Computed values

1. theta-Al2O3 (C2/m, #12), defect pair of a vacant O site and Hf on the Al site, charge 0, spin 1/2, on the Al site with 6 O at a mean 1.93 Å and the O site with 3 Al at a mean 1.79 Å, about Cs symmetry, nucleus: O with 3 Al at 1.78 to 1.87 Å, 3.95 Å from the atom with the most spin, mean of 2 alike: DD-PBE0 on HSE06 geometries a_iso(¹⁷O) 1.01 MHz, anisotropic part b of the ¹⁷O hyperfine interaction (A∥ = a_iso + 2b) -0.97 MHz, nuclear quadrupole coupling constant of ¹⁷O 2.86 MHz, Voronoi spin population of the atom 0.001 electrons